Simulation summary

| compound | space group | functional | remark | Pb2TiSnO6–Pb2HfSnO6 mixing energy (P4mm endmembers as reference) [meV atom⁻¹] |
|---|---|---|---|---|
| Pb4HfTiSn2O12 | I4mm | LAK | doubtful: it includes the strain energy of another functional's geometry | 0.664 |